compound; symmetry; case; functional; remark; result
WRuNiSi3; R3m; (11-20) surface, 7.8 Å film; HSE06; doubtful: this k-mesh is coarse for a metal; work function 4.7 eV
La3Y3ScSe8; R-3m; -; AM05; -; density of states within about 0.4 eV of the Fermi level 0.518 states/eV per atom